Calculations on the band of the symmetric Mo-O stretch of O bonded to Mo (one mode per cell) at the reacting site after the step O-H* + MoO2Cl2 → O-MoO2Cl* + HCl on 2×1-reconstructed (100) face of silicon with each row consisting of identically oriented OH–Si–Si–H dimers (1.2 nm² supercell) with r²SCAN+rVV10 (remark: the product may have lower forms) yield a harmonic wavenumber of 1013 cm-1 and a harmonic wavenumber with D in place of H of 1013 cm-1.

Calculations on the reaction O-W(NtBu)2(NMe2)* + H2O → O-W(NtBu)2(OH)* + HNMe2 (co-reactant's ligand exchange; following O-H* + W(NtBu)2(NMe2)2 → O-W(NtBu)2(NMe2)* + HNMe2; the grafted W is bonded to one O and one OH of the surface) on amorphous InGaZnO₄ surface with an OH density of 6.9 nm⁻² (surface cell area 1.16 nm²) with r²SCAN+rVV10 (remark: not checked against measurements; one patch of a glass that a learned potential made) yield an adsorption energy before reaction (negative if bound) of -0.99 eV, a reaction energy (from the separated reactants to the separated products) of -0.49 eV, a reaction energy (from the separated reactants to the separated products, at the best site found) of -0.58 eV, a reaction energy (from the separated reactants to the adsorbed products, before desorption) of -0.54 eV and a desorption energy of the gaseous product of 0.05 eV.

Calculations on a C atom (bonded to 3 H and In; one of 3 alike) of intact adsorbed InMe3 on clean MgO(100) (surface coverage 0.71 nm⁻²) with PBEsol ΔSCF on r²SCAN+rVV10 geometries (remark: its lab check passed, but had no case like this) yield a core-level C 1s binding energy (from the vacuum level of the adsorbate-free surface, calibrated to one measured line) of 288.09 eV.

Calculations on cleavage of hydrogen from surface-bound COOH, with CO₂ and H both staying adsorbed, on Al₃Ti(110) terminated by aluminum with RPBE//rev-vdW-DF2 (remark: not checked against measurements) yield a reaction energy (each species adsorbed separately) of -0.01 eV.

With LAK on r²SCAN geometries, we obtain for an O atom (bonded to 1 In and 3 Ga; 2.64 Å from the defect) at an O vacancy holding one H (charge -1; as H on metal; the missing O was bonded to 1 In and 3 Ga; nearest metals In at 2.0 Å, Ga at 2.1 Å, Ga at 2.2 Å, Ga at 2.4 Å and Ga at 3.2 Å) in amorphous In-Ga-O with In:Ga = 1:2 (remark: such values missed their lab check; a learned potential made the glass; metals trap two of the electrons, and in HSE06 such forms are almost never as stable as charge +1) a quadrupole coupling C_Q of ¹⁷O of 3.83 MHz.

With ωB97X-D3(BJ), we obtain for the transition state of the gas-phase silylation Ni(CH2CHCH2)Cp + SiH4 → Ni(SiH3)Cp + CH3CHCH2 (via the spin-triplet route) a magnitude of the imaginary frequency of 1193 cm-1, a Ni-H distance (additional bond between the two reactants) of 1.63 Å, a Ni-H Mayer bond order (additional bond between the two reactants) of 0.34, a total Hirshfeld charge on the first reactant's atoms of 0.09 e and a net spin population on the first reactant's atoms of 1.91.

With transition-state theory on r²SCAN+rVV10, we obtain for tetrakis(ethylmethylamido)hafnium adsorbed on a full inhibitor layer of butylphosphonic acid (bound by BuPO3H2 → PC4H10O3* + ½ H2; 5.7 per nm²) on clean Ru(0001) (10 Pa gas pressure, 1.57 nm² cell) (remark: not checked against measurements; the reference layer relaxed to a lower form; with estimated vibrations) a log10 of the equilibrium fractional coverage by the intact molecule, ignoring reactions (250 °C) of -9.9.

Calculations on an O atom (bonded to 4 Zn at 1.93 to 2.13 Å) in amorphous InGaZnO_x (In/Ga/Zn molar ratio 1/3/6) (undefected host, quenched structure no. 2) with r2SCAN (remark: such values missed their lab check; a learned potential made the glass) yield a quadrupole coupling C_Q of ¹⁷O of 2.60 MHz and a field-gradient asymmetry η of 0.66.

With r²SCAN+rVV10, we obtain for a Ti atom (bonded to 4 Br, and to Ni of the surface) of intact adsorbed TiBr4 on bare NiAl(110) (coverage 1.08 per nm²) a bond length Ti-Br of 2.53 Å, a bond length Ti-Ni (to the surface) of 2.26 Å and a height above the adsorbate-free surface's top heavy atom of 2.1 Å.

With HSE06 on r²SCAN+rVV10 geometries, we obtain for tetragonal (P42/nmc) ZrO2 with Sn on 25% of the cation sites (stress-free, one quasi-random Zr24Sn8O64 cell) (remark: not checked against measurements; the tetragonal cell is distorted, and is tetragonal only on average) a highest filled level relative to the polar Pca21 phase's (aligned at the anions) of -0.02 eV and a lowest empty level relative to the polar Pca21 phase's (aligned at the anions) of 0.08 eV.

Calculations on the gas-phase dissociative ionization e⁻ + InMe(NH2)2 → In(NH2)2 + CH3⁺ + 2 e⁻ with B2GP-PLYP-D3(BJ)//ωB97X-D3(BJ) (remark: not checked against measurements) yield a thermochemical threshold energy at 0 K of 12.45 eV.

Calculations on dissociative electron attachment to gas-phase GeF₂(NH₂)₂ producing GeF₂(NH₂)⁻ and NH₂ with r²SCAN-D4//ωB97X-D3(BJ) (remark: not checked against measurements) yield a thermochemical threshold energy at 0 K of 0.88 eV.

With scalar-relativistic r²SCAN, we obtain for a pair of neutral K and Ba atoms in vacuum (lowest state found, impact parameter b = 0, vs. E_cm) (remark: not checked against measurements) a distance of closest approach (at 1000 eV) of 0.606 Å and a distance of closest approach (at 3000 eV) of 0.4155 Å.

Calculations on a free-standing (110) film of 8 cation layers cut from polar orthorhombic (Pmn21) HfO2 (indexed on a 3.4 × 5.1 × 3.8 Å cell, bare) with r²SCAN+rVV10 (remark: not checked against measurements) yield a mean bond length in cation layer 1 (counted from the surface, mean of both faces) of 2.114 Å, a mean bond length in cation layer 2 (counted from the surface, mean of both faces) of 2.126 Å, a mean bond length in cation layer 3 (counted from the surface, mean of both faces) of 2.128 Å and a mean bond length in cation layer 4 (counted from the surface, mean of both faces) of 2.127 Å.

With PBEsol on HSE06 geometries, we obtain for the Hᵢ–Hᵢ center in α-Al₂O₃ (space group R3̄c) (charge +1, spin 1/2, about C1 symmetry, nucleus: O with 4 Al at 1.88 to 2.01 Å and 1 H at 1.93 Å, 1.93 Å from the atom with the most spin) (remark: this charge is never the stable one) an isotropic ¹⁷O hyperfine coupling a of -32.1 MHz, an axial ¹⁷O hyperfine coupling b (A∥ = a + 2b) of -11.5 MHz, a quadrupole coupling eQVzz/h of ¹⁷O of 1.96 MHz and a net spin on the atom (in its Voronoi cell) of 0.067 electrons.

Calculations on polar orthorhombic (Pca21) HfO2 with Ti on 6.25% of the cation sites ((001) film at -1% biaxial strain, one quasi-random Hf30Ti2O64 cell) with r²SCAN+rVV10 (remark: not checked against measurements) yield a lattice constant a of 5.170 Å, a lattice constant b of 4.949 Å and a lattice constant c of 5.060 Å.